Computed values

Q: What does DFT-r2SCAN give for CeRh in Cmcm?
A: The E_form is -0.79 eV atom⁻¹.

Task: estimate the r2SCAN+rVV10 result for K2TlNbBr8 in P-1.
Answer: E_form -1.28 eV atom⁻¹

Task: estimate the DFT-r2SCAN result for Pd2BiAs in P2_1/c.
Answer: E_form -0.30 eV atom⁻¹

Task: estimate the DFT-r2SCAN result for Pd3PtIn4 in R3.
Answer: E_form -0.57 eV atom⁻¹